DFT results

r2SCAN meta-GGA gives the (1 0 0) surface of tetragonal Ti$_{2}$Os$_{4}$SnGe (titanium osmium tin germanide) (P4/mmm, no. 123) an E$_{surf}$ of 2.35 J m⁻².
DFT (PBEsol) predicts that the (132) surface of AlTiCS2 (Cmcm) has a workfunction of 5.28 eV.